r²SCAN run on Lu4Y2MgNi2 (#71) finished: formation energy from the elements = -0.2 eV per atom
GGA-PBEsol run on Ta5Ge3C (#193) finished: formation energy from the elements = -0.5 eV per atom